Calculated properties

Within r2SCAN-L, PdCu3Au (space group Cm) (at 12 GPa) is found to have a density of states within about 0.2 eV of the Fermi energy of 0.305 states/eV per atom.

Within MGGAC, Ti<sub>4</sub>CoCu<sub>3</sub> (space group Pmm2) is found to have a density of states within about 0.2 eV of the Fermi energy of 0.697 states/eV per atom.

Within PBEsol+SOC, CoTi<sub>2</sub>Se<sub>4</sub> (space group C2/m) is found to have a density of states within about 0.2 eV of the Fermi energy of 0.604 states/eV per atom, a largest local magnetic moment (spin contribution) of 0.372 Bohr magnetons and a maximum absolute m<sub>orb</sub> over all atomic sites of 0.029 Bohr magnetons.

Ti<sub>4</sub>AlC<sub>2</sub>O (space group P-6m2) (lattice parameters set to Ti<sub>4</sub>GaC<sub>2</sub>O values) was studied in DFT (PBEsol), where its density of states within about 0.2 eV of the Fermi energy equals 0.370 states/eV per atom, its polycrystalline shear modulus in the Voigt-Reuss-Hill approximation equals 142.8 GPa, its VRH Young's modulus equals 343.2 GPa, its elastic modulus C<sub>11</sub> equals 392.7 GPa, its elastic modulus C<sub>12</sub> equals 88.86 GPa and its elastic modulus C<sub>13</sub> equals 97.74 GPa.

Within r2SCAN+rVV10, Fe3Ni (space group Cmmm) is found to have a density of states within about 0.2 eV of the Fermi energy of 0.742 states/eV per atom, a ⟨v<sub>F</sub>⟩ of 3.898 10⁵ m/s, a spin polarization near the Fermi level of -64.49 % and a largest local magnetic moment (spin contribution) of 2.792 Bohr magnetons.

Within LDA+SOC, γ′-TiCo<sub>3</sub> (-1.5% (110) biaxial strain) is found to have a density of states within about 0.2 eV of the Fermi energy of 1.394 states/eV per atom, a largest local magnetic moment (spin contribution) of 0.113 Bohr magnetons and a maximum absolute m<sub>orb</sub> over all atomic sites of 0.007 Bohr magnetons.

Ca<sub>2</sub>SnPbAsP (space group P4mm) (+2% (001) biaxial strain) was studied in HISS, where its density of states within about 0.2 eV of the Fermi energy equals 0.206 states/eV per atom, its strain-induced change in total energy equals 8.013 meV atom⁻¹ and its avg. in-plane stress (+ = tension) equals 2.229 GPa.

Within SCAN, V<sub>5</sub>RhIn<sub>2</sub> (space group P-4m2) (applied [100]–[001] shear of +4.5%) is found to have a density of states within about 0.2 eV of the Fermi energy of 0.618 states/eV per atom.

Within DFT (r2SCAN), Co<sub>2</sub>Al<sub>2</sub>Cu<sub>3</sub> (space group I4mm) (remark: doubtful) is found to have a density of states within about 0.2 eV of the Fermi energy of 0.414 states/eV per atom and a spin polarization near the Fermi level of -19.60 %.

Pb3BiO6 (space group R-3) was studied in SCAN, where its density of states within about 0.2 eV of the Fermi energy equals 0.112 states/eV per atom.

Nb<sub>3</sub>Mo<sub>3</sub>PbGe (space group R3) (+3% uniaxial deformation along [0001]) was studied in r2SCAN+SOC, where its density of states within about 0.2 eV of the Fermi energy equals 0.424 states/eV per atom.

Within DFT (LDA), MnCu<sub>5</sub>Sb (space group P4/mmm) is found to have a density of states within about 0.2 eV of the Fermi energy of 0.498 states/eV per atom, a spin polarization near the Fermi level of -26.65 % and a largest local magnetic moment (spin contribution) of 3.243 Bohr magnetons.

Mn<sub>2</sub>Fe<sub>3</sub>Co<sub>2</sub> (space group Cm) was studied in DFT (r2SCAN), where its density of states within about 0.2 eV of the Fermi energy equals 0.544 states/eV per atom, its spin polarization near the Fermi level equals -48.13 % and its largest local magnetic moment (spin contribution) equals 3.516 Bohr magnetons.

Within DFT (LDA), PuGa (space group I4/mmm) (+0.75% uniaxial deformation along [110]) (remark: doubtful: it relaxed to a cell whose proportions differ from the given one's by over 8%) is found to have a density of states within about 0.2 eV of the Fermi energy of 1.926 states/eV per atom, a spin polarization near the Fermi level of 59.26 %, a largest local magnetic moment (spin contribution) of 4.602 Bohr magnetons, a strain-induced change in total energy of 0.365 meV atom⁻¹ and an applied uniaxial stress (σ > 0 for tension) of 0.684 GPa.

Within WC, Nb<sub>3</sub>Ga<sub>4</sub> (space group Immm) is found to have a density of states within about 0.2 eV of the Fermi energy of 0.460 states/eV per atom.

Within DFT (PBEsol), Y2Pt3PdGa2 (space group P3m1) is found to have a density of states within about 0.2 eV of the Fermi energy of 0.499 states/eV per atom.